With HSE06, we obtain for cubic BiIrS [P2₁3] a calculated min. direct gap of 1.76 eV and a calculated band gap including spin-orbit coupling of 1.21 eV.